crystal & space group & system & functional & remark & lowest optical phonon at the zone centre (negative if imaginary) [cm⁻¹] \\
\hline
B-type yttrium(III) oxide & - & - & r2SCAN & - & 92.11 \\
Ag2 Ca1 Se2 & P-3m1, no. 164 & - & PET-OMAD-S+D3(BJ) (machine-learned potential) & - & 68.15 \\
sudovikovite (platinum diselenide) & - & [11-20] axis strained by +1.5%, remaining dimensions unchanged & LDA & doubtful: it relaxed to a cell whose proportions differ from the given one's by over 8% & 158.6 \\
As1 Cu1 Zn1 & P6_3mc, no. 186 & ε_biax = +2.4% in the (11-20) plane, all other strains zero & r2SCAN & - & 40.15 \\
SrCrF6 & P312 & - & PET-OMat-S (machine-learned potential) & - & 50.26 \\
SnSi3 & Cm & +3% biaxial strain in the (001) plane & HSE06 & - & 68.11 \\
Ga1 N2 Nb1 & P3m1, no. 156 & - & PBEsol & - & 100.3 \\
Ag1 Au1 Zr4 & P4/mmm, no. 123 & - & MACE-MPA-0 (machine-learned potential) & - & 62.70 \\